Simulation summary

α-cristobalite SiO2(101) with 4.9 single silanols per nm², band of the scissor of CH2 bonded to C and N (mixed with the antisymmetric deformation of CH3 bonded to C; 5 modes per cell) at the reacting site after the step O-H* + Hf(NEt2)4 → O-Hf(NEt2)3* + HNEt2, 1.6 nm² cell
functional: PBEsol
remark: such values missed their lab check in r2SCAN+rVV10; the product may have lower forms
intensity-weighted mean harmonic frequency: 1420 cm^-1